First-principles data

crystal & case & method & remark & result \\
\hline
zeta-Nb$_{2}$O$_{5}$ & Cu in an interstitial position & r2SCAN & the spin is unsure; a lower state may be missing & on-site magnetic moment of Cu in the +3 charge state, integrated over the PAW sphere 0.94 Bohr magnetons; on-site magnetic moment of Cu in the +2 charge state, integrated over the PAW sphere 0.64 Bohr magnetons \\
t-ZrO$_{2}$ & Cu incorporated on the Zr sublattice & r2SCAN & the spin is unsure; this charge state isn't settled & on-site magnetic moment of Cu in the +6 charge state, integrated over the PAW sphere 0.01 Bohr magnetons; on-site magnetic moment of Cu in the -2 charge state, integrated over the PAW sphere 0.68 Bohr magnetons \\